compound  theory  remark  result
film of monoclinic CaGa4O7 (110) on rhombohedral Ge4As2Te7 (0001)  r²SCAN+rVV10  -  W_sep 0.541 J/m^2; shortest interatomic distance across the interface 2.56 Å; interface dipole barrier 0.583 eV
CdBr2/MoxW1−xTe2 (x = 0.75) heterobilayer  r²SCAN+rVV10 with HSE06 band edges  -  conduction band offset of CdBr2 with respect to Mo0.75W0.25Te2 0.132 eV
film of L12 ThRh3 (100) on cubic NbO (100)  r²SCAN+rVV10  -  W_sep 5.77 J/m^2; shortest interatomic distance across the interface 2.18 Å; work function difference (ThRh3 minus NbO) 1.42 eV
Fm-3m SrO(100) on Cmc21 SrBi2Ta2O9(100)  r²SCAN+rVV10 with HSE06 band edges  -  valence band offset of SrO with respect to SrBi2Ta2O9 0.793 eV; conduction band offset of SrO with respect to SrBi2Ta2O9 1.83 eV
film of TaN (10-10) [P-62m] on hexagonal WC (11-20), fit 2  r²SCAN+rVV10  -  W_sep 8.42 J/m^2; shortest interatomic distance across the interface 2.11 Å; work function difference (TaN minus WC) -0.0671 eV
Pm-3m FeRh(100) on Fm-3m Cu(111), fit 3  r²SCAN+rVV10  -  W_sep 3.59 J/m^2; shortest interatomic distance across the interface 2.47 Å; work function difference (FeRh minus Cu) -0.621 eV
film of marcasite-type CuSe2 (010) on monoclinic Cu2GeS3 (010)  r²SCAN+rVV10  this method failed a lab check: work of separation  W_sep 1.04 J/m^2
film of rhombohedral NaBiO3 (0001) on hexagonal MoSe2 (0001)  r²SCAN+rVV10  -  W_sep 0.345 J/m^2; shortest interatomic distance across the interface 3.10 Å; interface dipole barrier -0.395 eV